Computed values

Task: estimate the HSE result for Li2SiS3 (space group Cmc21) (remark: doubtful: it includes the strain energy of another functional's geometry).
Answer: E<sub>form</sub> -1.15 eV/atom

Task: estimate the GGA-PBEsol result for Ni<sub>3</sub>CuAl<sub>2</sub> (space group Cmmm).
Answer: E<sub>form</sub> -0.45 eV/atom

Task: estimate the r²SCAN result for Y<sub>3</sub>NiGa<sub>3</sub>Si<sub>2</sub> (space group P-62m).
Answer: E<sub>form</sub> -0.74 eV/atom

Task: estimate the r²SCAN result for InBiTe2 (space group R3m).
Answer: E<sub>form</sub> -0.25 eV/atom

Task: estimate the GGA-PBEsol result for Cu<sub>5</sub>Zn<sub>6</sub> (space group Immm).
Answer: E<sub>form</sub> -0.07 eV/atom

Q: What does SCAN give for YAP (yttrium monoaluminate) (remark: doubtful: it includes the strain energy of another functional's geometry)?
A: The E<sub>form</sub> is -3.75 eV/atom.
When it is measured, the formation enthalpy is -1813.4 kJ/mol (perovskite, 298 K).

Task: estimate the BEEF-vdW result for ScSbTe<sub>3</sub> (space group Pnma) (remark: doubtful: it includes the strain energy of another functional's geometry).
Answer: E<sub>form</sub> -0.65 eV/atom

Task: estimate the r²SCAN result for Nb<sub>2</sub>WS<sub>6</sub> (space group C2/m) (remark: doubtful: it includes the strain energy of another functional's geometry).
Answer: E<sub>form</sub> -1.02 eV/atom